Simulation summary

We ran r2SCAN+rVV10 on Ni₄Co₃V₉C₃₆Cl₃₂ (space group No. 1) and found that its volumetric mass density is 2.95 g cm⁻³, its energy relative to competing phases is 17 meV atom⁻¹ and its cohesive energy is 5.57 eV/atom.
When TiCrAs (space group No. 189) (double counting: fixed, kelvin: 600) is calculated with PBEsol+DMFT at 600 K with a fixed double counting, paramagnetic, the DMFT-calculated electronic gap of the paramagnet is 0.0 eV, the mass renormalisation factor within DMFT is 1.40, the DMFT Sommerfeld coefficient C_el/T per formula unit is 5.7 mJ/(mol K²), the largest dynamically screened local magnetic moment along a single axis in the paramagnetic phase (DMFT) is 0.30 Bohr magnetons and the largest instantaneous local magnetic moment along one axis from DMFT is 1.99 Bohr magnetons.
We ran HSE06 on ZnGe₂MoO₈ (space group No. 3) and found that its computed electronic band gap is 3.57 eV.
We ran HSE06 on FeAsTe (space group No. 61) and found that its computed direct band gap is 1.73 eV.
When Ti₅Mn₇Sn₄ (space group No. 215) (double counting: fixed, bands: r2scan, kelvin: 600) is calculated with r2SCAN+DMFT at 600 K with a fixed double counting, the magnetic-ion contribution to the states at the poorer edge of the DMFT gap (0 if there is no gap or a wide band sets it) is 0.00 %.
When MgNi₂Bi₄ (space group No. 63) is calculated with r2SCAN+rVV10, the magnetic moment is 0.00 μ_B/atom.
We ran LDA on iron(II) thiocyanate (space group No. 12) (compare: mixture) and found that its V_LDA is 13.33 Å³/atom and its LDA formation energy is 0.061 eV/atom.
We ran r2SCAN+rVV10 on LaYNi₂Te₅ (space group No. 63) and found that its volumetric mass density is 7.39 g cm⁻³, its energy relative to competing phases is 222 meV atom⁻¹, its cohesive energy is 4.30 eV/atom and its DOS at the Fermi level is 0.27 per eV per atom.